Calculated properties

[HSE06] a Ga vacancy near the interface of Al2O3 on Ga-terminated GaAs(001), 0.8 Å into the GaAs from interface 1, the upper cation-terminated (001) face of GaAs against Al2O3, at a site bonded to 2 As + 2 O (remark: one site in one model; a metastable level; includes a wider rearrangement of the stack; not converged with the cell's size; this method missed its lab check): transition level above valence band of GaAs (+1/0) = 0.56 eV, transition level below conduction band of GaAs (+1/0) = 0.69 eV, transition level above valence band of amorphous Al2O3 (+1/0) = 3.32 eV, transition level below conduction band of amorphous Al2O3 (+1/0) = 2.12 eV